r2SCAN+rVV10 run on one Cu adatom at the triangular-microfaceted B step of the Ir(111) surface (remark: this method missed its lab check on barriers; the program warned about an electronic state) finished: terrace hopping barrier, upper terrace = 0.169 eV, E_d for hopping along the lower side of the step edge = 0.547 eV, E_hop for descent over the step (from the upper edge) = 0.419 eV, saddle-point energy for hopping down the step relative to the terrace-diffusion saddle point = 0.238 eV
GGA-PBEsol run on homoepitaxial Mo adatom at a close-packed step of Mo(110), Ag solute atoms sitting in every other site of the step edge (remark: the same calculation in r2SCAN+rVV10 missed its lab check on barriers; the adatom is metastable, as it's lower once it enters or rearranges the surface; the added element's arrangement is assumed) finished: terrace hopping barrier, upper terrace = 0.689 eV, E_d for hopping along the lower side of the step edge = 0.863 eV, E_hop for descent over the step (from the upper edge) = 2.290 eV, saddle-point energy for hopping down the step relative to the terrace-diffusion saddle point = 2.092 eV, energy barrier for an adatom at the upper step edge to descend by exchange with a step-edge atom = 0.413 eV, ESB for descent by exchange (descent transition state relative to terrace transition state) = 0.215 eV
RPBE run on lone copper adatom at an A step on Cu(111) whose edge has silver in every second site (remark: the same calculation in r2SCAN+rVV10 missed its lab check on barriers; the added element's arrangement is assumed) finished: terrace hopping barrier, upper terrace = 0.057 eV, E_d for hopping along the lower side of the step edge = 0.249 eV, E_hop for descent over the step (from the upper edge) = 0.625 eV, saddle-point energy for hopping down the step relative to the terrace-diffusion saddle point = 0.499 eV, energy barrier for an adatom at the upper step edge to descend by exchange with a step-edge atom = 0.288 eV, ESB for descent by exchange (descent transition state relative to terrace transition state) = 0.162 eV
r2SCAN+rVV10 run on single Ru adatom at a close-packed step of Rh(100) (remark: this method missed its lab check on barriers; the program warned about an electronic state; functionals disagree on its spin; the slab's magnetism may be an artefact) finished: terrace hopping barrier, upper terrace = 1.062 eV, E_d for hopping along the lower side of the step edge = 0.789 eV, E_hop for descent over the step (from the upper edge) = 1.447 eV, saddle-point energy for hopping down the step relative to the terrace-diffusion saddle point = 0.563 eV, energy barrier for an adatom at the upper step edge to descend by exchange with a step-edge atom = 0.929 eV, ESB for descent by exchange (descent transition state relative to terrace transition state) = 0.046 eV
r2SCAN+rVV10 run on isolated W adatom at a close-packed step of the W(110) surface (remark: this method missed its lab check on barriers; the slab's magnetism may be an artefact) finished: terrace hopping barrier, upper terrace = 0.984 eV, E_d for hopping along the lower side of the step edge = 0.922 eV, E_hop for descent over the step (from the upper edge) = 2.292 eV, saddle-point energy for hopping down the step relative to the terrace-diffusion saddle point = 1.813 eV, energy barrier for an adatom at the upper step edge to descend by exchange with a step-edge atom = 1.321 eV, ESB for descent by exchange (descent transition state relative to terrace transition state) = 0.842 eV
RPBE run on a single Ru adatom at an A step (with a square microfacet) of Ru(0001) (remark: the same calculation in r2SCAN+rVV10 missed its lab check on barriers) finished: terrace hopping barrier, upper terrace = 0.610 eV, E_d for hopping along the lower side of the step edge = 1.068 eV, E_hop for descent over the step (from the upper edge) = 0.918 eV, saddle-point energy for hopping down the step relative to the terrace-diffusion saddle point = 0.405 eV, energy barrier for an adatom at the upper step edge to descend by exchange with a step-edge atom = 0.560 eV, ESB for descent by exchange (descent transition state relative to terrace transition state) = 0.047 eV